r2SCAN predicts that Ba2Mg3In2 (#12) has a bulk modulus B of 28 GPa.
r²SCAN+rVV10 gives C7H13N3O3 (P21) an average Bader volume of C of 7.2 Å³, an average Bader volume of H of 5.3 Å³, an average Bader volume of O of 17.1 Å³ and an average Bader volume of N of 14.8 Å³.
r²SCAN+rVV10 gives Pr4As3 (#220) a C11 of 136 GPa, a C12 of 43.4 GPa and a C44 of 28.1 GPa.
r²SCAN+U predicts that Ba3Mn2TiO9 (#194) has a CBM effective mass of 12.00 mₑ.
r2SCAN predicts that La10Ge3P3 (#189) has an E_form of -1.02 eV atom⁻¹.
r2SCAN gives CaYMgIn (F-43m) an ε_1 at 633 nm of -2.3 and an imaginary relative permittivity (2nk) at 633 nm of 21.
r2SCAN gives LuSi (Cmcm) a G of 74.5 GPa, an E-modulus of 180 GPa, a transverse contraction ratio of 0.21, a calculated density of 8.50 g/cm^3, a B of 102 GPa and an elastic anisotropy index Aᵁ of 0.55. When LuSi (Cmcm) is measured, the density is 8.461 g/cm³ (X-ray).
r²SCAN+rVV10 predicts that Y6FeBi2 (#189) has a Fe spin moment magnitude (with SOC) of 2.76 μ_B and a total spin mag. moment incl. SO coupling of 0.58 μB per formula unit.
r2SCAN gives Ce2PtIn8 (#123) a shortest Pt–In distance of 2.80 Å, a minimum In–In interatomic distance of 3.01 Å and a shortest Ce–In distance of 3.26 Å.
r²SCAN+rVV10 predicts that Hf5P2Te4 (#166) has a Fermi-level density of states g(E_F) in the presence of SOC of 0.25 per eV per atom.
r²SCAN+U+rVV10 gives CsRbCoBr4 (#11) an E_above_hull of 0.0 meV/atom and a calculated density of 4.02 g/cm^3.
r2SCAN gives Sc5Ga2Ge (#140) an E_form of -0.67 eV atom⁻¹.